Crystal, System, Functional, Magnetic moment per atom [μB/atom]
Co3Fe2, "(0001) thin film, roughly 8 Å in thickness, corresponding to a {111} face of the cubic parent", PBEsol+SOC, 2.09